Computed values

compound; case; theory; remark; result
a 5-layer stack of BN in Ab Ca Ab Bc Cb stacking; sites lettered from the bottom, anions in capitals; rev-vdW-DF2 with spin-orbit coupling; not checked against measurements; "mean electrostatic potential at layer 2's atoms minus layer 1's (from the bottom) -102.9 mV; mean electrostatic potential at layer 3's atoms minus layer 2's (from the bottom) 137.8 mV; mean electrostatic potential at layer 4's atoms minus layer 3's (from the bottom) 138.1 mV; mean electrostatic potential at layer 5's atoms minus layer 4's (from the bottom) -24.3 mV"
5-layer WSe2 with AbA CaC AcA CbC BcB stacking; sites lettered from the bottom, anions in capitals; r²SCAN+rVV10; not checked against measurements; "mean electrostatic potential at layer 2's atoms minus layer 1's (from the bottom) 53.7 mV; electron transfer upward from layer 1 to layer 2 -1.48 ×10¹² cm⁻²; mean electrostatic potential at layer 3's atoms minus layer 2's (from the bottom) 0.2 mV; electron transfer upward from layer 2 to layer 3 0.00 ×10¹² cm⁻²; mean electrostatic potential at layer 4's atoms minus layer 3's (from the bottom) -47.6 mV; electron transfer upward from layer 3 to layer 4 1.45 ×10¹² cm⁻²"
a 6-layer stack of MoS2 in AbA BcB CaC AbA BcB CaC stacking; sites lettered from the bottom, anions in capitals; rev-vdW-DF2; not checked against measurements; "mean electrostatic potential at layer 2's atoms minus layer 1's (from the bottom) -53.1 mV; mean electrostatic potential at layer 3's atoms minus layer 2's (from the bottom) -63.2 mV; mean electrostatic potential at layer 4's atoms minus layer 3's (from the bottom) -63.4 mV; mean electrostatic potential at layer 5's atoms minus layer 4's (from the bottom) -63.4 mV; mean electrostatic potential at layer 6's atoms minus layer 5's (from the bottom) -71.6 mV"
a 4-layer stack of WS2 in AbA BcB AbA BcB stacking; sites lettered from the bottom, anions in capitals; rev-vdW-DF2 with spin-orbit coupling; not checked against measurements; "mean electrostatic potential at layer 2's atoms minus layer 1's (from the bottom) -50.7 mV; mean electrostatic potential at layer 3's atoms minus layer 2's (from the bottom) 59.2 mV; mean electrostatic potential at layer 4's atoms minus layer 3's (from the bottom) -67.9 mV"